Mo₃VTe₈ in #187, -3% isotropic strain within the (0001) plane
functional: rev-vdW-DF2
total magnetic moment per atom: 0.07 μB per atom

BaAg₂O₂ in #164
functional: SevenNet-0 (machine-learned potential)
remark: doubtful: it relaxed to a cell whose proportions differ from the given one's by over 8%
cell volume per atom: 18.5 Å3/atom

Hf₅CuSn₃ in #193, [0001] axis strained uniaxially by +1.2%
functional: PET-MAD-S 1.6 (machine-learned potential)
cell volume per atom: 20.4 Å3/atom

NbVCSi in #160
functional: MACE-MPA-0 (machine-learned potential)
remark: without LO-TO splitting
highest optical phonon frequency at Γ: 520 1/cm

W₂Se₃S, sheet, biaxial in-plane strain ε = -2%
functional: GFN1-xTB (tight binding)
remark: without LO-TO splitting
highest optical phonon frequency at Γ: 414 1/cm

V₂WGe₆ in #21
functional: RPBE
D(E) averaged from about 0.2 eV below to about 0.2 eV above EF: 0.537 states/eV per atom

Cd3CTe in Pmmm
functional: DFT (PBE)
ΔHf: 0.52 eV atom⁻¹

Ta₂S₅ in #59
functional: DFT (PBEsol)
mass density: 4.646 g/cm^3
mean NN distance: 2.256 Å
unit cell dimension a: 4.573 Å
unit-cell parameter b: 14.57 Å
c: 5.601 Å
d_avg (S site to first-shell neighbours): 2.552 Å

Ga4Al3N7 in R3m
functional: rSCAN
hole effective mass (harmonic mean over directions): 0.725 m0

In₃GaAs₂P₂ in #160
functional: PET-OMAD-S (machine-learned potential)
cell volume per atom: 25.5 Å3/atom

Bi₂Se₃, sheet
functional: DFT-LDA
electron affinity (EA): 5.27 eV

TiSiO₄ in #65, -0.75% isotropic strain within the (010) plane
functional: rigid-ion Morse (force field)
lowest zone-center optical phonon frequency (negative if imaginary): 91.14 1/cm

Co₃NiSi₈ in #65, at 5 gigapascals
functional: optB88-vdW
theoretical bandgap energy: 0.00 eV

RuCoNiAl in F-43m
functional: PET-OMat-S (machine-learned potential)
remark: without LO-TO splitting
highest optical phonon frequency at Γ: 330 1/cm

MgSnN₂ in #156, at 8 gigapascals
functional: DFT (PBEsol)
lowest zone-center optical phonon frequency (negative if imaginary): 119.8 1/cm

Ba₂PbTiO₆ in #225
functional: PW91
ΔHf: -2.49 eV atom⁻¹

CaTiO₃ in #38
functional: DFT (PBE)
remark: without LO-TO splitting
highest optical phonon frequency at Γ: 623 1/cm

Mo₂Ru₂CP₃ in #156
functional: DFT-LDA
theoretical bandgap energy: 0.00 eV

EuPd₂Ag₃ in #182
functional: PBE+U
maximum local spin moment: 6.720 Bohr magnetons

FePtNi2 in R-3m
functional: PET-OMat-S (machine-learned potential)
C44: 66.96 GPa
VRH Poisson's ratio: 0.321
polycrystalline longitudinal sound velocity: 5.019 km/s
isotropic aggregate VS: 2.578 km/s
Debye temperature ΘD from the average sound velocity: 370.1 K

Hf₄NiP in #124
functional: DFT (PBE)
total magnetic moment per atom: 0.00 μB per atom

CsRbI8 in Pc, -1% biaxial strain in the (001) plane
functional: HSE06@PBE
theoretical bandgap energy: 2.62 eV

Ni₇Si₄ in #187
functional: DFT-LDA
ΔHf: -0.52 eV atom⁻¹

Cd₆S₃Se₂Te in #8, [010] axis strained uniaxially by +0.8%
functional: DFT (PBEsol)
unit cell dimension a: 22.07 Å
unit-cell parameter b: 4.300 Å
c: 6.936 Å
mass density: 5.330 g/cm^3
mean NN distance: 2.577 Å
smallest first-neighbour distance of tellurium: 2.757 Å